Calculated properties

Compound & Symmetry & Case & Theory & Remark & ¹⁰¹Ru Fermi-contact hyperfine parameter [MHz] & Dipolar hyperfine coupling T of ruthenium-101 (A∥ = a_iso + 2T) [MHz] \\
\hline
rutile TiO2 & P42/mnm, no. 136 & Ru-on-Ti substitution (Ru(Ti)), charge +2, spin 1, about C2 symmetry, nucleus: Ru with 6 O at 1.80 to 2.07 Å, part of the defect and with the most spin & DD-PBE0 on HSE06 geometries & transition-metal guests' couplings missed their lab check; the orbital term is left out, and may be large & 63.2 & -14.6 \\
zinc-blende GaP & - & Ru-on-Ga substitution (Ru(Ga)), charge -1, spin 1, about C3v symmetry, nucleus: Ru with 4 P at 2.27 to 2.32 Å, part of the defect and with the most spin & HSE06 hybrid DFT & transition-metal guests' couplings missed their lab check; the ground state is unsure; the orbital term is left out, and may be large & 36.6 & 17.8 \\
antiferrodistortive SrTiO3 & - & Ru-on-Ti substitution (Ru(Ti)), charge +2, spin 1, about C1 symmetry, nucleus: Ru with 6 O at 1.86 to 1.97 Å, part of the defect and with the most spin & DD-PBE0 on HSE06 geometries & transition-metal guests' couplings missed their lab check; some of the distortion may be the host's own; the orbital term is left out, and may be large & 64.4 & -15.0 \\